Calculated properties

Formula	Space group	Case	Method	Remark	Result
luzonite-type Ga3AlAs4	-	substitutional Cr impurity at the Ga site, an ordered alloy	DD-RSH-CAM	this method missed its lab check	q_min (lowest stable charge state) -1 e
amorphous oxide of In and Ga in the atomic ratio 3:1	-	O atom (neighbours Ga at 1.93 Å (which has 5 O), In at 2.12 Å (6 O), In at 2.16 Å (6 O), In at 2.33 Å (5 O); 2.7 Å from the defect) at an O vacancy holding one H (charge +1; as H on metal; the missing O was bonded to 3 In and 1 Ga; nearest metals In at 2.1 Å, Ga at 2.2 Å, In at 2.2 Å, In at 2.5 Å and In at 3.4 Å)	DFT (r2SCAN)	such values missed their lab check; a learned potential made the glass	¹⁷O QCC (C_Q) 1.90 MHz; EFG asymmetry parameter η 0.15
amorphous In-Ga-Zn-O (In:Ga:Zn = 1:2:1)	-	O atom (bonded to 1 Ga and 2 Zn; 1.81 Å from the defect) at interstitial H (charge +1; as a hydroxyl; nearest metals Zn at 2.4 Å, Ga at 2.5 Å, In at 2.7 Å, Zn at 2.8 Å and Zn at 2.9 Å)	DFT (r2SCAN)	such values missed their lab check; a learned potential made the glass; the sign means little, as η is near 1	¹⁷O QCC (C_Q) 2.86 MHz; EFG asymmetry parameter η 0.93
monoclinic Hf0.5Zr0.5O2, space group P21/c, with Y on 6.25% and Ta on 6.25% of cation sites	-	clamped to the polar phase's (001) plane at +2% biaxial strain, in its own lowest orientation, one quasi-random Hf14Zr14Y2Ta2O64 cell	HSE06 on r²SCAN+rVV10 geometries	not checked against measurements	highest occupied state relative to that of the polar Pca2_1 film (anion alignment) 0.07 eV; E_CBM − E_CBM(polar Pca21 film), aligned at the anions -0.12 eV
amorphous In-Ga-Zn-O (In:Ga:Zn = 1:1:4)	-	O atom (bonded to 1 Ga and 2 Zn; 3.65 Å from the defect) at an O vacancy holding two H (charge +2; as one H on metal and a hydroxyl; the missing O was bonded to 2 In and 2 Zn; nearest metals In at 1.9 Å, Zn at 2.1 Å, Zn at 2.2 Å, Ga at 3.1 Å and In at 3.2 Å)	LAK on r²SCAN geometries	such values missed their lab check; a learned potential made the glass	¹⁷O QCC (C_Q) 4.82 MHz
pristine Ta(110)	-	O atom (in C5O5W; bonded to C, and to 3 Ta of the surface; one of 3 alike) of reacted W(CO)6 (split into C5O5W (on Ta) and CO (on Ta)), coverage 0.81 per nm²	RPBE ΔSCF on r²SCAN+rVV10 geometries	its lab check passed, but had no case like this; other products may be lower	O 1s binding energy (referenced to the Fermi level, calibrated to one measured line) 532.06 eV
reaction Al(CH3)(Cp)* → Al(CH3)* + (Cp)* on Al/Ru-terminated RuAl(110)	-	-	harmonic transition-state theory on RPBE//rev-vdW-DF2	-	log10 of the backward rate constant in site⁻¹ s⁻¹ at 300 °C and unit coverages 7.2
amorphous In-Ga-Zn-O (In:Ga:Zn = 1:3:6)	-	O atom (bonded to 4 Zn; 3.28 Å from the defect) at an O vacancy with one H 2.4 Å away (charge -1; as H on metal; the missing O was bonded to 2 In, 1 Ga and 1 Zn; the metals nearest to the vacant site are In at 1.7 Å, Ga at 1.9 Å, Zn at 2.3 Å, In at 2.6 Å and Zn at 3.4 Å)	DFT (r2SCAN)	such values missed their lab check; a learned potential made the glass; it may ionize in a larger cell; metals trap two of the electrons, and in HSE06 such forms are almost never as stable as charge +1	¹⁷O QCC (C_Q) -1.85 MHz; EFG asymmetry parameter η 0.56
dissociation of adsorbed SiH3N(CH3)2 into adsorbed SiH2N(CH3)2 and adsorbed H on the Si-terminated (011) surface of IrSi (b < a < c setting) precovered with 5.1 F per nm²	-	1.57 nm² cell	rev-vdW-DF2	this method missed its lab check on clean surfaces' barriers; only an estimate, as no saddle converged; the clean surface's value is doubtful	ETS(covered) − ETS(clean), both relative to the gas phase 0.44 eV
amorphous In-Ga-Zn-O (In:Ga:Zn = 2:1:1)	-	In atom (bonded to 6 O; 3.78 Å from the defect) at an O vacancy with one H 2.6 Å away (charge -1; as H on metal; the missing O was bonded to 3 In; the metals nearest to the vacant site are In at 1.7 Å, In at 1.8 Å, In at 2.3 Å, In at 3.1 Å and Ga at 3.4 Å)	DFT (r2SCAN)	such values missed their lab check, which had only other elements; a learned potential made the glass; it may ionize in a larger cell; metals trap two of the electrons, and in HSE06 such forms are almost never as stable as charge +1	indium-115 quadrupolar coupling C_Q 109 MHz; EFG asymmetry parameter η 0.83
zinc-blende AlAs	F-43m	Te on As's site next to a vacancy of As, in its lowest form at each charge	DFT (r2SCAN)	the pair may not be bound; not checked against measurements	(2+/0) thermodynamic transition level above the valence band edge 0.72 eV; pressure coefficient of ε(+2/0) − EV -49 meV/GPa; pressure coefficient of the (+2/0) transition level relative to the conduction band, as depth below the CBM 29 meV/GPa
amorphous oxide of Ga and Zn in the atomic ratio 1:2	-	O atom (bonded to 1 Ga and 2 Zn; 3.36 Å from the defect) at interstitial H (charge -1; as a hydroxyl; nearest metals Zn at 2.4 Å, Zn at 2.4 Å, Zn at 2.4 Å, Zn at 2.7 Å and Ga at 2.9 Å)	LAK on r²SCAN geometries	such values missed their lab check; a learned potential made the glass; it may ionize in a larger cell; metals trap two of the electrons, and in HSE06 such forms are almost never as stable as charge +1; includes a lasting rearrangement of the glass	¹⁷O QCC (C_Q) 4.61 MHz
fluorine substituting for oxygen in amorphous InGaZnO4 generated with a cooling rate of 270 K/ps	-	at an O site originally bonded to Ga at 1.82 Å, In at 2.13 Å, In at 2.18 Å	DD-PBE0	a learned potential made the glass; not checked against measurements; one site in one model	Fermi level, counted upwards from the conduction band minimum, at which the ion takes two electrons and parts into a neutral O vacancy and a distant ion (charge +1) 0.04 eV
low-cristobalite SiO2(101) (single-silanol coverage: 4.9 nm⁻²)	-	band of the skeletal bend at O bonded to C and Hf (mixed with the skeletal bend at Hf bonded to five O; rock of CH3 bonded to C; 2 modes per cell) at the reacting site after the step O-H* + Hf(OEt)4 → O-Hf(OEt)3* + EtOH, 1.6 nm² cell	rev-vdW-DF2	such values missed their lab check in r2SCAN+rVV10; the product may have lower forms	intensity-weighted average harmonic wavenumber 421 cm-1
fluorinated rutile SnO2(110), with 9.3 F per nm²	-	ligand transfer F* + Sn(acac)2 → acac* + SnF(acac), which hands acac to a top Sn atom (originally bonded to 5 O and 1 F), 1.29 nm² cell	HSE06-D3(BJ)//r²SCAN+rVV10	r2SCAN+rVV10 missed its lab check on barriers; a higher saddle may lie on the way; a lower path may exist; a structure isn't fully relaxed; crowded by its periodic images; its electronic state is in doubt; sensitive to the slab's thickness; the saddle may be that of another motion	ΔE‡ relative to the adsorbed state 2.95 eV; relative energy of the transition state, with the separated reactants as zero -0.57 eV; ETS − E_products(ads) 0.75 eV
the aqueous conversion of [Hf(C6H5O)(OH)(H2O)6]²⁺ (dodecahedral, singlet, ligand bound by 1 phenolic O) to [Hf(C6H5O)(OH)(H2O)4]²⁺ (octahedral, singlet, ligand bound by 1 phenolic O)	-	balanced by liquid water; ligand, in any protonation state: phenolate	ωB97M-V/SMD//B3LYP-D4 with no outer waters	not checked against measurements	standard Gibbs energy change at 25 °C 0.7 kJ/mol
Hf	P6_3/mmc	solute La atoms	DFT (r2SCAN)	this method missed its lab check on differences between solutes	Q_vac (equilibrium, from the most stable site) 3.19 eV
Ir(111) with a (2×2) O adlayer at quarter-monolayer coverage in fcc hollows	-	band of the bend of CH bonded to two C and Ru (the 2nd highest in wavenumber of 6 such; one mode per cell) at the reacting site after the step RuCp2 → Ru(C5H5)* + C5H5*, 1.0 nm² cell	r²SCAN+rVV10	such values missed their lab check in r2SCAN+rVV10; the product may have lower forms	harmonic vibrational wavenumber ν̃ 1269 cm-1; harmonic wavenumber with deuterium substituted for hydrogen 996 cm-1
polar o-HfO2 with 6.25% of the cations replaced by Gd and 1.56% of the O sites left vacant as compensation	-	clamped to the polar phase's (111) plane at -2% biaxial strain, in its own lowest orientation, one quasi-random Hf30Gd2O63 cell	DFT-LDA	not checked against measurements; 4f levels left out	theoretical E_gap (counting any defect levels) 3.3 eV
HfO2	Pca21	Ti on Hf's site next to a vacancy of O, charge -1, spin 1/2, on the O site with 4 Hf at a mean 2.18 Å, about C1 symmetry, nucleus: O with 1 Ti at 2.09 Å and 3 Hf at 2.15 to 2.27 Å, 2.09 Å from the atom with the most spin	DD-PBE0 on HSE06 geometries	the electron may be partly the host's own	¹⁷O Fermi contact term 2.82 MHz; ¹⁷O anisotropic HFCC A_aniso (A∥ = A_iso + 2A_aniso) -1.63 MHz; Voronoi atomic spin population ρ 0.012 electrons
one Se atom on free-standing monolayer h-BN with a four-atom hole (one B and its three neighbours)	-	-	HSE06-D3(BJ) on r²SCAN+rVV10 geometries	r2SCAN+rVV10 missed the one such barrier measured; bonds of the sheet break open; partly strain, at r2SCAN+rVV10's lattice constant	energy of the penetration transition state with respect to the isolated atom -3.57 eV; energy relative to an adatom on the pristine sheet, at the transition state for passing through -3.09 eV
Si2N2O	Cmc2_1	defect pair of a substitutional Al impurity at the Si site and a substitutional Al impurity at the Si site, charge +1, spin 3/2, about C1 symmetry, nucleus: N with 2 Si at 1.77 to 1.78 Å and 1 Al at 1.89 Å, 2.91 Å from the atom with the most spin	r²SCAN on HSE06 geometries	-	CQ(¹⁴N) 3.53 MHz; Voronoi atomic spin population ρ 0.626 electrons
O vacancy plus N close to the interface between amorphous Al2O3 and a MoS2 monolayer	-	1.5 Å into the amorphous Al2O3 from interface 1	HISS	one site in one model; includes a wider rearrangement of the stack; the defect moves or rebonds away from this site; its depth differs with its charge; the same calculation in HSE06 missed its lab check	ε(+2/+1) − E_VBM (monolayer MoS2) 0.42 eV
amorphous In2O3	-	In atom (neighbours O at 2.05, 2.06, 2.19 and 2.48 Å; H at 1.82 Å; nearest metal In at 3.14 Å; 1.82 Å from the defect) at an O vacancy holding two H (charge +2; as one H on metal and a hydroxyl; the missing O was bonded to 4 In; nearest metals In at 2.0 Å, In at 2.3 Å, In at 2.4 Å, In at 2.9 Å and In at 4.0 Å)	HSE06 ΔSCF on r²SCAN geometries	not checked against measurements; a learned potential made the glass; without the cell's charged background, about 0.2 eV higher per unit of positive charge	EB(In 3d) − ⟨EB(In 3d, defect-free film)⟩ 0.71 eV
the aqueous cleavage of the Si-N bond of SiF2-NH in the ring SiF2NH(SiH2NH) (a cluster model of silicon nitride) by acid hydrolysis with H3O⁺	-	3 further explicit waters, etchant at 1 mol/L, an alternative to the lowest path found, associative path	r²SCAN-D4/SMD//B3LYP-D4	this method missed its lab check; the vibrations don't confirm a saddle; ωB97M-V's Si-N barriers are far below those from measured etch rates	Gibbs energy of activation at 25 °C taken as the largest increase from the reactants or any preceding minimum 40.1 kJ/mol
gas-phase dissociation Zr(OEt)2 → Zr(OEt) + OEt	-	-	CCSD(T)//ωB97X-D3(BJ)	not checked against measurements; a ground state's spin is unsure; a structure keeps a stray imaginary mode	BDE(0 K) 4.94 eV
gaseous (SiH2O)3	-	name: cyclotrisiloxane	G0W0@ωB97X-D3(BJ)//ωB97X-D3(BJ)	-	ionization energy of occupied level 1, counted from the highest, degenerate levels grouped 11.3 eV; ionization energy of occupied level 2, counted from the highest, degenerate levels grouped 12.1 eV; ionization energy of occupied level 3, counted from the highest, degenerate levels grouped 12.8 eV; ionization energy of occupied level 4, counted from the highest, degenerate levels grouped 14.2 eV; ionization energy of occupied level 5, counted from the highest, degenerate levels grouped 14.3 eV; ionization energy of occupied level 6, counted from the highest, degenerate levels grouped 15.6 eV
Si dangling bond (backed by two Si and one O) with added S near the interface of SiO2 on Si0.75Ge0.25(001) strained to Si	-	0.8 Å into the Si0.75Ge0.25 from interface 2	hybrid DFT (HSE06)	one site in one model; the site was built around H, so may be tight; a lower structure may be missing; the passivant also bonds to other atoms; not checked against measurements	passivation reaction energy (negative if exothermic) exchanging atoms with orthorhombic S8 (Fermi level at mid-gap of Si0.75Ge0.25) -0.25 eV; passivation reaction energy (negative if exothermic) from H2S, releasing H2 (Fermi level at mid-gap of Si0.75Ge0.25) 0.18 eV
B in an interstitial site at the coincidence boundary between WSi2(110) (tetragonal) and SiC(111) (3C polytype, Si-terminated)	-	one solute atom per 0.71 nm², matched at 4:9 surface cells, rotated by 0.2°, SiC strained by -1.7% and -2.5%	DFT (PBEsol)	not checked against measurements; an idealized interface, with no sites tried inside the SiC	segregation energy at the most stable site, relative to an interstitial site in bulk WSi2 (negative = favourable) -2.11 eV
aqueous-phase OH⁻ attack cleaving the B–O linkage of a B(OH)2-OSi(OH)3 cluster representing borosilicate glass	-	2 further explicit waters, etchant at 1 mol/L, associative path	DLPNO-CCSD(T)/CBS//B3LYP-D4 plus ωB97M-V/SMD solvation	this method missed its lab check	Gibbs energy of activation at 25 °C taken as the largest increase from the reactants or any preceding minimum 51.8 kJ/mol; decadic logarithm of the Eyring–Polanyi rate per bond in s⁻¹ at 25 °C with etchant at 1 mol dm⁻³ 3.7
amorphous oxide of In and Ga in the atomic ratio 1:1	-	Ga atom (bonded to 4 O; to 5 O without the defect; 2.19 Å from the defect) at an O vacancy (charge +2; the missing O was bonded to 3 Ga; nearest metals Ga at 2.0 Å, Ga at 2.2 Å, Ga at 2.3 Å, Ga at 3.2 Å and In at 3.5 Å)	HSE06 on r²SCAN geometries	such values missed their lab check; a learned potential made the glass	C_Q (e²qQ/h) of ⁷¹Ga 13.3 MHz
t-PbZr0.5Ti0.5O3(001) (space group P4mm) between Co-terminated CoAl(001) electrodes in short circuit	-	17 cation planes thick, ending in PbO, ordered alloy, CsCl-type CoAl strained to fit the film, abrupt single-domain model, planes counted from the interface that the polarization points away from	r²SCAN+rVV10	not checked against measurements	local cation–anion polar displacement normal to the interface at cation plane 13 0.45 angstrom; local cation–anion polar displacement normal to the interface at cation plane 14 0.34 angstrom; local cation–anion polar displacement normal to the interface at cation plane 15 0.42 angstrom; local cation–anion polar displacement normal to the interface at cation plane 16 0.39 angstrom; local cation–anion polar displacement normal to the interface at cation plane 17 0.07 angstrom